Calculated properties

Crystal	Case	Method	Remark	Result
cyclo[C(CH2CH3)CH2CH2CH2CH2]* on Al/Co-terminated CoAl(110)	-	rev-vdW-DF2	some starts fell apart, so it may be short-lived	nearest surface Co distance from adsorbate C 2.11 Å; longest intra-adsorbate C-C bond length 1.56 Å
CH3N(C)CHCN(CH)CH3_ads on cobalt (0001)	-	rev-vdW-DF2	-	nearest surface Co distance from adsorbate C 1.86 Å; r_max(C–N), adsorbate-internal bonds 1.46 Å; intra-adsorbate C–C bond length 1.38 Å; internal C-H bond length of the adsorbate 1.14 Å
SiI2OC(CH3)(CHC(CH3)(O)) on the Co/Si-terminated CoSi(100) surface	-	rev-vdW-DF2	an adsorbate has partly split; some starts fell apart, so it may be short-lived	nearest surface Co distance from adsorbate C 2.10 Å; nearest surface Si distance from adsorbate O 1.72 Å; nearest surface Co distance from adsorbate Si 2.19 Å; nearest surface Co distance from adsorbate I 2.63 Å; nearest surface Si distance from adsorbate I 3.08 Å; longest intra-adsorbate C-C bond length 1.50 Å
CO adsorbed on bare CoSi2(111), ending in a Si-Co-Si trilayer	coverage 0.91 per nm², intact	r2SCAN+rVV10	-	minimum C-Co distance between adsorbate C and surface Co 1.74 Å; largest change in C-O bond length on adsorption 0.026 Å